Calculated properties

Formula	Space group	Case	Method	Remark	Result
the reaction (CH3)2NNH2* → CH3N(CH3)NH* + H* on Hf/N-terminated HfN(100)	-	-	rev-vdW-DF2	not checked against measurements; the program warned about an electronic state	reaction energy (each species adsorbed separately) -0.84 eV
BPSG oxide with atomic ratios B/Si = 3/14 and P/Si = 2/14 (simulation cell Si28B6P4O75)	-	reaction P=O + H2O → P(OH)-OH of one molecule with one P=O bond, at one 1.45 Å bond picked as typical, with the attacked P bonded to O at 1.45, O at 1.57, O at 1.57 and O at 1.58 Å, and the double bond's O to P at 1.45 Å, the 1st of 2 such	transition-state theory on r2SCAN+rVV10	not checked against measurements; the glass is a bond-switching model; other bonds change too; no tunnelling or back reaction	log10 of the rate per bond in s⁻¹ (in equilibrium with the gas at 1 bar, 400 °C) -1.9; log10 of the rate per bond in s⁻¹ (in equilibrium with the gas at 1 bar, 900 °C) 1.0
reduced-density amorphous InGaZnO4 (ρ = 5.53 g cm⁻³)	-	O atom (bonded to 1 In, 1 Ga and 1 Zn; 3.84 Å from the defect) at interstitial H (charge -1; as a hydroxyl; nearest metals Zn at 2.4 Å, Zn at 2.4 Å, Ga at 2.5 Å, In at 2.9 Å and Ga at 2.9 Å)	LAK on r2SCAN geometries	such values missed their lab check; a learned potential made the glass; metals trap two of the electrons, and in HSE06 such forms are almost never as stable as charge +1; includes a lasting rearrangement of the glass	quadrupole coupling C_Q of ¹⁷O 4.91 MHz
gas-phase reaction TaCl3(OH)2 → TaCl2(OH)2 + Cl	-	-	PBE0-D3(BJ)	-	bond dissociation enthalpy at 298 K 391.1 kJ/mol; reaction entropy at 298 K and 1 bar 144 J/(mol K)
amorphous In-Ga-Zn oxide (In:Ga:Zn = 1:3:6)	-	O atom (bonded to 1 Ga and 2 Zn; to 1 Ga and 3 Zn without the defect; 2.86 Å from the defect) at an O vacancy holding one H (charge -1; as H on metal; the missing O was bonded to 2 Ga and 2 Zn; nearest metals Ga at 1.3 Å, Zn at 1.8 Å, Zn at 2.0 Å, Zn at 3.1 Å and Ga at 3.6 Å)	HSE06 on r2SCAN geometries	such values missed their lab check; a learned potential made the glass; metals trap two of the electrons, and in HSE06 such forms are almost never as stable as charge +1; includes a lasting rearrangement of the glass	quadrupole coupling C_Q of ¹⁷O 4.58 MHz
dehydrated amorphous SiO2 surface exposing strained silicon atoms and bearing 1.4 free OH groups per square nanometer	-	C atom (in C2H6N; bonded to 3 H and N; one of 2 alike) of reacted ZrCp(NMe2)3 (split into C9H17N2Zr (on O) and C2H6N (on Si)), at a coverage of 0.69/nm²	r2SCAN+rVV10	one small patch, and a learned potential made the glass; the surface is metastable, as it has a lower form; other products may be lower	shortest bond length C-H 1.09 Å; longest bond length C-H 1.10 Å; bond length C-N 1.46 Å; height above the adsorbate-free surface's top heavy atom 1.1 Å
first transition state in the aqueous cleavage of the Si-O bond of SiF2-O in the ring SiF2O(SiH2O)4 (a cluster model of SiO2) by H3PO4	-	3 further explicit waters, etchant at 1 mol/L, associative path; at this point: Si-O forms	B3LYP-D4/C-PCM	-	Si-O distance (bond to the leaving group) 1.610 Å; magnitude of the imaginary frequency 132 cm-1; Si-O distance (forming bond) 2.222 Å; angle between the forming bond and the bond to the leaving group 84 degrees
Mo in place of one Nb atom 2.2 Å below the Nb(110) surface	-	-	rev-vdW-DF2	this method missed its lab check on pure metals	substitution energy (Mo taken from solid Mo, Nb returned to solid Nb) -0.19 eV; segregation energy (from the like site 4.6 Å deep, negative if this site is favored) 0.08 eV
addition reaction MoO2I2 + CH3OH → MoO(CH3O)(OH)I2 in the gas phase	-	-	transition-state theory with Eckart tunneling on ωB97M-V//ωB97X-D3(BJ)	not checked against measurements; may be far slower at low pressure	log10 of the rate constant in cm³ molecule⁻¹ s⁻¹ (100 °C, high-pressure limit) -24.3; log10 of the rate constant in cm³ molecule⁻¹ s⁻¹ (200 °C, high-pressure limit) -22.4; log10 of the rate constant in cm³ molecule⁻¹ s⁻¹ (300 °C, high-pressure limit) -21.0; log10 of the rate constant in cm³ molecule⁻¹ s⁻¹ (400 °C, high-pressure limit) -20.0
isolated neutral Cl–Sr diatomic system	-	lowest electronic state found, unrestricted calculation	scalar-relativistic r2SCAN	-	net number of unpaired spins (1.1 Å apart) 3; net number of unpaired spins (1.2 Å apart) 1; net number of unpaired spins (1.3 Å apart) 1; net number of unpaired spins (1.4 Å apart) 1; net number of unpaired spins (1.5 Å apart) 1; net number of unpaired spins (1.6 Å apart) 1
Al3Sc	Pm-3m, #221	(111) coherent twin boundary, 2% biaxial tensile strain in the plane	PBEsol on r2SCAN geometries	not checked against measurements	fault energy 46.2 mJ/m²
pristine Cu(111)	-	P atom (bonded to 3 C, and to Cu of the surface) of intact adsorbed PMe3, at a coverage of 1.14/nm²	RPBE ΔSCF on r2SCAN+rVV10 geometries	its lab check passed, but had no case like this	core-level P 2p3/2 binding energy (from the Fermi level, calibrated to one measured line) 130.92 eV
SiMe2(NMe2)2 adsorbed on bare monoclinic ZrO2(-111)	-	coverage 0.75 per nm², intact	r2SCAN+rVV10	-	net Bader charge on the adsorbate 0.09 e; vacuum level shift on adsorption -1.09 eV
Ti-doped polar orthorhombic Hf0.5Zr0.5O2 (Pca2₁) with Ti on 6.25% of cation sites	-	Hf15Zr15Ti2O64 SQS (one configuration), (111) film strained biaxially by -2%, collective polarization reversal, o-t-o path	LDA	not checked against measurements	switching barrier 46.8 meV per formula unit; energy of the reversed state relative to the start, with the dopants left in place -0.1 meV per formula unit; spontaneous polarization (half the charge switched along c) 61.4 μC/cm²
a free-standing (001) film of 8 cation layers cut from polar orthorhombic (Pca21) Hf0.5Zr0.5O2	-	polar axis c, Hf and Zr in alternate planes, with 2 × (O replaced by 2 F) on each face per 26 Å² cell, faces named by its polarization as cut	r2SCAN+rVV10	not checked against measurements; the film left that phase as it relaxed, and what it became depends on the search	mean bond length in cation layer 1 (counted from the polarization's positive face) 2.086 Å; mean bond length in cation layer 2 (counted from the polarization's positive face) 2.121 Å; mean bond length in cation layer 3 (counted from the polarization's positive face) 2.118 Å; mean bond length in cation layer 4 (counted from the polarization's positive face) 2.118 Å; mean bond length in cation layer 5 (counted from the polarization's positive face) 2.118 Å; mean bond length in cation layer 6 (counted from the polarization's positive face) 2.118 Å
alpha-AlF3	R-3c, #167	Co_i	r2SCAN	the guest may have taken a host atom's site	Bader charge of the Co atom (defect charge +3) 1.95 e
amorphous Si3N4 network	-	reaction Si-N + H2 → Si-H + H-N of one molecule with one Si-N bond, lowest among the bonds of this kind examined	r2SCAN on r2SCAN+rVV10 geometries	barely checked against measurements; a learned potential made the glass; probably about 0.2 eV too low, to judge by coupled cluster on molecules	transition-state energy (relative to the free gas and the empty glass) 1.61 eV
CoSi2	Fm-3m, #225	Zr_i	r2SCAN + defect scattering theory	not checked against measurements	residual resistivity in the dilute limit 6.62 μΩ cm per at.%
C54 TiSi2 (011) twin boundary with Co substituting for Si	-	0.88 solute atoms per nm², with a the shortest axis and c the longest	RPBE	not checked against measurements	segregation energy from the same sort of site in bulk TiSi2 (negative if bound) (most stable site) -0.55 eV
gas-phase abstraction Ir(MeCp)(cod) + H → Ir(cyclo[C(CH2)CHCHCHCH])(cod) + H2	-	cod: 1,5-cyclooctadiene	ωB97X-D3(BJ)	-	activation entropy at 298 K and 1 bar (from separated reactants, doublet path) -98.3 J/(mol K); zero-point contribution to the activation enthalpy (from separated reactants, doublet path) -6.6 kJ/mol
wurtzite AlN with Hf on 8.33% of the cation sites and C on 8.33% of the anion sites	-	stress-free, one quasi-random Al44Hf4C4N44 cell, lowest unconstrained path found for polarization reversal in 48 formula units	PBEsol	not checked against measurements	switching barrier 83.7 meV per formula unit
the reaction cyclo[C(CC)CCC(CH)CHCH]* → cyclo[C(C)CCC(CC)CHCH]* + H* on Ru(10-15)	-	-	RPBE//rev-vdW-DF2	not checked against measurements	reaction energy (each species adsorbed separately) 0.19 eV
cubic In2O3	-	P_O, defect charge +1, P in a relaxed off-site position, scattering by free carriers excluded	PBEsol (partly with r2SCAN force constants) + T-matrix and Boltzmann transport	the same calculation in r2SCAN missed its lab check on dopants that give free carriers; the defect's scattering is probably a little low	threshold defect concentration (lowering the lattice thermal conductivity at 300 K by 10%) 2.6e+19 cm⁻³; threshold defect concentration (lowering the lattice thermal conductivity at 300 K by 50%) 4.8e+20 cm⁻³
lone Y atom on a substrate-free pristine GaS single layer	-	-	r2SCAN+rVV10	this method missed its lab check; a lower state that displaces an atom of the sheet isn't counted	binding energy (at its deepest site, against the free atom, positive if bound) 2.76 eV; energy relative to bulk Y (at its deepest site) 1.57 eV